{"compound": "a-GaZnO (Ga:Zn = 2:1)", "system": "Zn atom (with a share of the trapped electrons; neighbours O at 1.91, 2.00 and 2.35 Å; nearest metal Zn at 2.31 Å; 2.58 Å from the defect) at interstitial H (charge -1; as a hydroxyl; nearest metals Ga at 2.5 Å, Zn at 2.5 Å, Zn at 2.5 Å, Zn at 2.6 Å and Ga at 2.7 Å)", "method": "HSE06 ΔSCF on r2SCAN geometries", "remark": "not checked against measurements; a learned potential made the glass; metals trap two of the electrons; includes a lasting rearrangement of the glass; without the cell's charged background, about 0.2 eV higher per unit of positive charge", "Zn 2p XPS binding energy shift vs. the mean over Zn atoms in the defect-free film [eV]": -0.72}
{"compound": "a-InZnO (In:Zn = 1:3)", "system": "Zn atom (with a share of the trapped electrons; neighbours O at 2.03 and 2.10 Å; H at 1.58 Å; nearest metal Zn at 2.66 Å; 1.28 Å from the defect) at an O vacancy holding one H (charge -1; as H on metal; the missing O was bonded to 1 In and 3 Zn; nearest metals Zn at 1.3 Å, In at 2.0 Å, Zn at 2.1 Å, Zn at 2.3 Å and Zn at 3.1 Å)", "method": "HSE06 ΔSCF on r2SCAN geometries", "remark": "not checked against measurements; a learned potential made the glass; it may ionize in a larger cell; metals trap two of the electrons, and in HSE06 such forms are almost never as stable as charge +1; without the cell's charged background, about 0.2 eV higher per unit of positive charge", "Zn 2p XPS binding energy shift vs. the mean over Zn atoms in the defect-free film [eV]": 0.41}
{"compound": "amorphous In-Ga-Zn oxide (In:Ga:Zn = 1:3:6)", "system": "Zn atom (neighbours O at 1.83, 1.89 and 1.99 Å; nearest metal Zn at 2.82 Å; 2.47 Å from the defect) at an O vacancy (charge +2; the missing O was bonded to 1 Ga and 3 Zn; nearest metals Zn at 2.0 Å, Zn at 2.5 Å, Zn at 2.8 Å, Zn at 2.8 Å and Ga at 3.0 Å)", "method": "HSE06 ΔSCF on r2SCAN geometries", "remark": "not checked against measurements; a learned potential made the glass; includes a lasting rearrangement of the glass; without the cell's charged background, about 0.2 eV higher per unit of positive charge", "Zn 2p XPS binding energy shift vs. the mean over Zn atoms in the defect-free film [eV]": 1.16}
{"compound": "a-InZnO (In:Zn = 1:2)", "system": "Zn atom (neighbours O at 1.88, 1.91, 2.02 and 2.41 Å; nearest metal Zn at 2.77 Å; 2.28 Å from the defect) at an O vacancy (charge +2; the missing O was bonded to 2 In and 2 Zn; nearest metals Zn at 2.3 Å, Zn at 2.3 Å, In at 2.7 Å, In at 3.0 Å and Zn at 3.0 Å)", "method": "LAK ΔSCF on r2SCAN geometries", "remark": "not checked against measurements; a learned potential made the glass; without the cell's charged background, about 0.2 eV higher per unit of positive charge", "Zn 2p XPS binding energy shift vs. the mean over Zn atoms in the defect-free film [eV]": 0.59}
{"compound": "a-InGaZnO4 (low density, 5.24 g/cc)", "system": "Zn atom (with a share of the trapped electrons; neighbours O at 1.95, 2.00 and 2.27 Å; nearest metal Ga at 2.35 Å; 2.57 Å from the defect) at interstitial H (charge -1; as a hydroxyl; nearest metals Zn at 2.6 Å, In at 2.7 Å, Ga at 3.4 Å, Ga at 3.5 Å and Zn at 3.6 Å)", "method": "LAK ΔSCF on r2SCAN geometries", "remark": "not checked against measurements; a learned potential made the glass; metals trap two of the electrons, and in HSE06 such forms are almost never as stable as charge +1; includes a lasting rearrangement of the glass; without the cell's charged background, about 0.2 eV higher per unit of positive charge", "Zn 2p XPS binding energy shift vs. the mean over Zn atoms in the defect-free film [eV]": 0.30}
{"compound": "a-InZnO (In:Zn = 1:1)", "system": "Zn atom (neighbours O at 1.97, 1.98, 2.02 and 2.10 Å; nearest metal Zn at 2.95 Å; 2.08 Å from the defect) at an O vacancy (charge +2; the missing O was bonded to 2 In and 2 Zn; nearest metals Zn at 2.1 Å, In at 2.3 Å, Zn at 2.5 Å, In at 3.0 Å and In at 3.6 Å)", "method": "r2SCAN ΔSCF", "remark": "not checked against measurements; a learned potential made the glass; includes a lasting rearrangement of the glass; without the cell's charged background, about 0.2 eV higher per unit of positive charge", "Zn 2p XPS binding energy shift vs. the mean over Zn atoms in the defect-free film [eV]": 0.49}
{"compound": "amorphous In-Ga-Zn-O (In:Ga:Zn = 2:1:3)", "system": "Zn atom (neighbours O at 1.93, 1.95, 2.08, 2.20 and 2.39 Å; nearest metal Zn at 2.95 Å; 2.58 Å from the defect) at interstitial H (charge +1; as a hydroxyl; nearest metals Zn at 2.6 Å, Ga at 2.8 Å, In at 2.8 Å, In at 2.8 Å and Ga at 2.9 Å)", "method": "r2SCAN ΔSCF", "remark": "not checked against measurements; a learned potential made the glass; includes a lasting rearrangement of the glass; without the cell's charged background, about 0.2 eV higher per unit of positive charge", "Zn 2p XPS binding energy shift vs. the mean over Zn atoms in the defect-free film [eV]": 0.00}
{"compound": "amorphous In-Ga-Zn-O (In:Ga:Zn = 2:1:1)", "system": "Zn atom (neighbours O at 1.90, 1.92, 2.04 and 2.20 Å; nearest metal Zn at 2.90 Å; 3.39 Å from the defect) at an O vacancy (charge +2; the missing O was bonded to 1 In, 2 Ga and 1 Zn; nearest metals Ga at 2.1 Å, Ga at 2.3 Å, In at 2.7 Å, Ga at 3.0 Å and Zn at 3.0 Å)", "method": "r2SCAN ΔSCF", "remark": "not checked against measurements; a learned potential made the glass; includes a lasting rearrangement of the glass; without the cell's charged background, about 0.2 eV higher per unit of positive charge", "Zn 2p XPS binding energy shift vs. the mean over Zn atoms in the defect-free film [eV]": 0.39}
{"compound": "a-Al2O3-coated a-InGaZn4O7", "system": "Zn atom (bonded to 3 O at 2.03 to 2.10 Å and 1 C at 2.05 Å; bonded to the added C; 1.1 Å into the amorphous InGaZn4O7 from the interface) at C on O's site with added H (charge -1; 1.6 Å into the amorphous InGaZn4O7 from the interface) in a stack", "method": "PBEsol ΔSCF on HSE06 geometries", "remark": "atoms' shifts narrowly missed their lab check; one small model of the interface", "change in the same atom's Zn 2p binding energy on introducing the defect [eV]": -0.47, "initial-state Zn 2p binding energy shift relative to the same atom in the defect-free structure [eV]": -0.05, "final-state term of ΔE_B(Zn 2p) relative to the same atom in the defect-free model [eV]": -0.42}
{"compound": "amorphous In-Ga-Zn oxide (In:Ga:Zn = 3:2:1)", "system": "Zn atom (neighbours O at 2.00, 2.05, 2.06 and 2.09 Å; H at 1.70 Å; nearest metal Ga at 3.07 Å; 1.7 Å from the defect) at interstitial H (charge -1; as H on metal; nearest metals Zn at 1.7 Å, Zn at 1.8 Å, Ga at 3.1 Å, Zn at 3.1 Å and Ga at 3.2 Å)", "method": "LAK ΔSCF on r2SCAN geometries", "remark": "not checked against measurements; a learned potential made the glass; usually not the lowest form at this charge; without the cell's charged background, about 0.2 eV higher per unit of positive charge", "Zn 2p XPS binding energy shift vs. the mean over Zn atoms in the defect-free film [eV]": -0.42}
{"compound": "amorphous In-Ga-Zn-O (In:Ga:Zn = 1:4:1)", "system": "Zn atom (neighbours O at 1.95, 1.97, 2.06 and 2.08 Å; nearest metal Ga at 3.05 Å; 3.1 Å from the defect) at an O vacancy (charge +2; the missing O was bonded to 1 In, 1 Ga and 1 Zn; nearest metals Ga at 2.0 Å, Zn at 2.3 Å, In at 2.8 Å, Ga at 3.1 Å and Zn at 3.1 Å)", "method": "r2SCAN ΔSCF", "remark": "not checked against measurements; a learned potential made the glass; includes a lasting rearrangement of the glass; without the cell's charged background, about 0.2 eV higher per unit of positive charge", "Zn 2p XPS binding energy shift vs. the mean over Zn atoms in the defect-free film [eV]": 0.48}
{"compound": "amorphous In-Ga-Zn-O (In:Ga:Zn = 5:1:6)", "system": "Zn atom (neighbours O at 1.93, 1.97 and 2.04 Å; H at 1.71 Å; nearest metal Zn at 2.93 Å; 1.71 Å from the defect) at an O vacancy holding one H (charge -1; as H on metal; the missing O was bonded to 4 Zn; nearest metals Zn at 1.8 Å, Zn at 1.9 Å, Zn at 2.1 Å, Zn at 2.1 Å and Ga at 3.5 Å)", "method": "HSE06 ΔSCF on r2SCAN geometries", "remark": "not checked against measurements; a learned potential made the glass; it may ionize in a larger cell; metals trap two of the electrons, and in HSE06 such forms are almost never as stable as charge +1; without the cell's charged background, about 0.2 eV higher per unit of positive charge", "Zn 2p XPS binding energy shift vs. the mean over Zn atoms in the defect-free film [eV]": 0.11}
{"compound": "a-GaZnO (Ga:Zn = 1:1)", "system": "Zn atom (neighbours O at 1.92, 2.06 and 2.19 Å; H at 1.65 Å; nearest metal Ga at 2.68 Å; 1.65 Å from the defect) at an O vacancy with one H 2.8 Å away (charge -1; as H on metal; the missing O was bonded to 2 Ga and 1 Zn; the metals nearest to the vacant site are Ga at 1.5 Å, Zn at 1.9 Å, Ga at 2.1 Å, Zn at 3.3 Å and Ga at 3.4 Å)", "method": "HSE06 ΔSCF on r2SCAN geometries", "remark": "not checked against measurements; a learned potential made the glass; metals trap two of the electrons; without the cell's charged background, about 0.2 eV higher per unit of positive charge", "Zn 2p XPS binding energy shift vs. the mean over Zn atoms in the defect-free film [eV]": 0.35}
{"compound": "amorphous In-Ga-Zn oxide (In:Ga:Zn = 2:3:1)", "system": "Zn atom (neighbours O at 1.93, 1.98 and 2.04 Å; H at 1.70 Å; nearest metal In at 2.88 Å; 1.7 Å from the defect) at an O vacancy holding one H (charge -1; as H on metal; the missing O was bonded to 2 In, 1 Ga and 1 Zn; nearest metals In at 1.7 Å, Zn at 2.2 Å, Ga at 2.3 Å, In at 3.1 Å and Ga at 3.4 Å)", "method": "LAK ΔSCF on r2SCAN geometries", "remark": "not checked against measurements; a learned potential made the glass; it may ionize in a larger cell; metals trap two of the electrons, and in HSE06 such forms are almost never as stable as charge +1; without the cell's charged background, about 0.2 eV higher per unit of positive charge", "Zn 2p XPS binding energy shift vs. the mean over Zn atoms in the defect-free film [eV]": -0.26}
{"compound": "a-Al2O3-coated a-InGaZnO4", "system": "Zn atom (bonded to 3 O at 1.83 to 2.08 Å and 1 N at 2.02 Å; bonded to the added N; 0.2 Å into the amorphous InGaZnO4 from the interface) at N on O's site with added H (charge 0; 0.7 Å into the amorphous InGaZnO4 from the interface) in a stack", "method": "PBEsol ΔSCF on HSE06 geometries", "remark": "atoms' shifts narrowly missed their lab check; one small model of the interface; includes a wider rearrangement of the stack", "E_B − ⟨E_B⟩ for Zn 2p (average taken inside the amorphous InGaZnO4 without the defect) [eV]": 0.19, "Zn 2p core-level shift in the initial-state approximation, relative to the average for atoms inside the amorphous InGaZnO4 in the absence of the defect [eV]": 0.22, "Zn 2p final-state shift, referenced to the mean peak position in the interior of the pristine amorphous InGaZnO4 [eV]": -0.03}
{"compound": "a-InZnO (In:Zn = 1:5)", "system": "Zn atom (neighbours O at 1.95, 1.98 and 2.05 Å; H at 1.57 Å; nearest metal Zn at 2.63 Å; 1.57 Å from the defect) at an O vacancy with one H 2.2 Å away (charge -1; as H on metal; the missing O was bonded to 4 Zn; the metals nearest to the vacant site are Zn at 1.6 Å, Zn at 1.6 Å, Zn at 1.9 Å, Zn at 2.3 Å and Zn at 3.4 Å)", "method": "r2SCAN ΔSCF", "remark": "not checked against measurements; a learned potential made the glass; it may ionize in a larger cell; metals trap two of the electrons, and in HSE06 such forms are almost never as stable as charge +1; without the cell's charged background, about 0.2 eV higher per unit of positive charge", "Zn 2p XPS binding energy shift vs. the mean over Zn atoms in the defect-free film [eV]": 0.03}
{"compound": "amorphous In-Zn oxide (In:Zn = 2:1)", "system": "Zn atom (neighbours O at 1.94, 1.97, 1.98 and 2.05 Å; nearest metal Zn at 2.49 Å; 3.64 Å from the defect) at interstitial H (charge +1; as a hydroxyl; nearest metals In at 2.6 Å, In at 2.7 Å, In at 2.7 Å, Zn at 2.8 Å and In at 2.9 Å)", "method": "r2SCAN ΔSCF", "remark": "not checked against measurements; a learned potential made the glass; includes a lasting rearrangement of the glass; without the cell's charged background, about 0.2 eV higher per unit of positive charge", "Zn 2p XPS binding energy shift vs. the mean over Zn atoms in the defect-free film [eV]": 0.47}
{"compound": "a-GaZnO (Ga:Zn = 1:2)", "system": "Zn atom (neighbours O at 1.89, 1.92, 2.01 and 2.04 Å; nearest metal Zn at 3.01 Å; 2.33 Å from the defect) at interstitial H (charge +1; as a hydroxyl; nearest metals Zn at 2.3 Å, Zn at 2.4 Å, Ga at 2.5 Å, Zn at 2.5 Å and Zn at 2.5 Å)", "method": "r2SCAN ΔSCF", "remark": "not checked against measurements; a learned potential made the glass; without the cell's charged background, about 0.2 eV higher per unit of positive charge", "Zn 2p XPS binding energy shift vs. the mean over Zn atoms in the defect-free film [eV]": 0.24}
{"compound": "amorphous In-Ga-Zn-O (In:Ga:Zn = 1:2:1)", "system": "nearest metal to an H on metal at interstitial H (charge -1)", "method": "r2SCAN ΔSCF", "remark": "not checked against measurements; a learned potential made the glass; without the cell's charged background, about 0.2 eV higher per unit of positive charge; most sites include a lasting rearrangement of the glass; most sites probably have a lower form", "minimum Zn 2p core-level binding-energy shift over 12 Zn sites (relative to the Zn mean in the defect-free film) [eV]": -0.47, "E_b(Zn 2p, highest of 12 Zn sites) − E_b(Zn 2p, defect-free film mean) [eV]": 0.46, "relative Zn 2p binding energy (Zn mean in the defect-free film set to zero), mean across the 9 sites with 3 O + 1 H coordination [eV]": 0.00, "relative Zn 2p binding energy (Zn mean in the defect-free film set to zero), mean across the 3 sites with 4 O + 1 H coordination [eV]": -0.11}
{"compound": "amorphous In-Ga-Zn oxide (In:Ga:Zn = 1:1:2)", "system": "Zn atom (neighbours O at 1.99, 1.99 and 2.02 Å; H at 1.66 Å; nearest metal Zn at 2.66 Å; 1.66 Å from the defect) at an O vacancy holding one H (charge -1; as H on metal; the missing O was bonded to 2 Ga and 1 Zn; nearest metals Ga at 1.5 Å, Ga at 1.7 Å, Zn at 2.1 Å, Zn at 3.2 Å and Zn at 3.4 Å)", "method": "HSE06 ΔSCF on r2SCAN geometries", "remark": "not checked against measurements; a learned potential made the glass; metals trap two of the electrons, and in HSE06 such forms are almost never as stable as charge +1; without the cell's charged background, about 0.2 eV higher per unit of positive charge", "Zn 2p XPS binding energy shift vs. the mean over Zn atoms in the defect-free film [eV]": 0.10}
{"compound": "a-Al2O3-coated a-In3GaZn2O8", "system": "Zn atom (bonded to 3 O at 1.92 to 2.06 Å, 1 Zn at 2.44 Å and 1 In at 2.95 Å; 1.5 Å from the defect's centre; 5.4 Å into the amorphous In3GaZn2O8 from the interface) at an O vacancy (charge 0; 5.2 Å into the amorphous In3GaZn2O8 from the interface) in a stack", "method": "r2SCAN ΔSCF on HSE06 geometries", "remark": "atoms' shifts narrowly missed their lab check; one small model of the interface", "change in the same atom's Zn 2p binding energy on introducing the defect [eV]": 0.05}